Calculated properties

HSE gives Sb4Te3 (R-3m) a calculated HOMO-LUMO gap of 0.112 eV. DFT-LDA gives a neutral H interstitial in Cd2Hg2Se3Te (P3m1) (32-atom cell) a calculated HOMO-LUMO gap of 0.000 eV. HSE12 gives a beryllium-on-boron substitution (site 2 of 2) in Ba5B4O10F2 (C2/c) (1 out of 8) a calculated HOMO-LUMO gap of 3.533 eV, a net spin magnetisation per cell of 1 μB and a maximum local spin moment of 0.450 μB. HSE predicts that the neutral oxygen vacancy (site 3 of 3) in FeTeO3F (P2_1/c) (supercell of 48 atoms) (remark: not the ground state) has a calculated HOMO-LUMO gap of 1.027 eV, a net spin magnetisation per cell of 38 μB and a maximum local spin moment of 4.197 μB. HSE predicts that a germanium-on-bismuth substitution in CaBiS2Cl (C2/m) (1 out of 6) has a calculated HOMO-LUMO gap of 1.424 eV, a net spin magnetisation per cell of 1 μB and a maximum local spin moment of 0.286 μB. HSE gives Li substituting for In in InGaZnO4 (R3m) (1 in 4) a calculated HOMO-LUMO gap of 1.903 eV, a net spin magnetisation per cell of 2 μB and a maximum local spin moment of 0.625 μB. CAM-B3LYP predicts that a cobalt-on-manganese substitution in SrMnF5 (C2/c) (1 out of 4) (remark: not the ground state) has a calculated HOMO-LUMO gap of 6.029 eV, a net spin magnetisation per cell of 16 μB and a maximum local spin moment of 3.427 μB. GGA-PBEsol gives a neutral Se-on-In antisite (next to 4 Se) in CuIn5S4Se4 (P-42m) (28-atom cell) a calculated HOMO-LUMO gap of 0.000 eV. DSH predicts that Hf substituting for Bi in BiBO3 (P21/c) (1 in 8) has a calculated HOMO-LUMO gap of 2.632 eV, a net spin magnetisation per cell of 1 μB and a maximum local spin moment of 0.206 μB. HSE predicts that the neutral phosphorus vacancy (site 2 of 5) in TaNb5AsP5 (P1) (supercell of 48 atoms) has a calculated HOMO-LUMO gap of 0.000 eV. DD-RSH-CAM predicts that a germanium-on-sulfur substitution (site 1 of 3) in monoclinic Ga2S3 (1 out of 24) has a calculated HOMO-LUMO gap of 1.867 eV. MS2 predicts that MgHg6Te7 (Cm) has a calculated HOMO-LUMO gap of 0.000 eV. evGW@r2SCAN gives a germanium-on-antimony substitution in K2AuSb (Cmcm) (1 out of 8) a calculated HOMO-LUMO gap of 0.925 eV. HSE gives an iron-on-tin substitution in ilmenite CdSnO3 (R-3) (1 out of 8) a calculated HOMO-LUMO gap of 0.000 eV, a net spin magnetisation per cell of 4 μB and a maximum local spin moment of 3.745 μB. r2SCAN+D3(BJ) predicts that a titanium-on-bismuth substitution (3-fold site) in pilsenite (Bi4Te3) (R-3m) (1 out of 16) (remark: doubtful: the moment doesn't fit the electron count, so bands are partly filled on this k-mesh) has a calculated HOMO-LUMO gap of 0.000 eV. GGA-PBEsol predicts that a neutral Cd vacancy in CdHg2ZnTe4 (P-42m) (32-atom cell) has a calculated HOMO-LUMO gap of 0.000 eV. DFT-LDA predicts that the neutral carbon vacancy (site 2 of 3) in Sn2Si4C5Ge (P2) (supercell of 48 atoms) has a calculated HOMO-LUMO gap of 0.000 eV. r2SCAN0 gives a silver-on-zinc substitution in LiNbO3-type ZnGeO3 (R3c) (1 out of 14) a calculated HOMO-LUMO gap of 2.355 eV, a net spin magnetisation per cell of 1 μB and a maximum local spin moment of 0.550 μB. HSE gives an antimony-on-tellurium substitution (site 1 of 2) in a sheet of Te2As2S (1 out of 12) (remark: doubtful) a calculated HOMO-LUMO gap of 0.000 eV. vdW-DF gives the neutral cesium vacancy (next to 3 As and 9 Cs) in Cs3As (P6_3cm) (supercell of 24 atoms) a calculated HOMO-LUMO gap of 0.000 eV. TASK gives a platinum-on-selenium substitution (site 2 of 2) in 2H ε-GaSe (25% Pt-doped) a calculated HOMO-LUMO gap of 0.000 eV. r²SCAN predicts that a neutral Se vacancy (site 4 of 4) in Mg4CdZnSe6 (P2/m) (24-atom cell) has a calculated HOMO-LUMO gap of 0.000 eV. HSE gives S substituting for N (site 2 of 8) in ScInN2 (R3m) (1 in 24) a calculated HOMO-LUMO gap of 0.000 eV. HSE gives W9Tl2Si16 (P1) (pair in the close arrangement) a calculated HOMO-LUMO gap of 0.000 eV.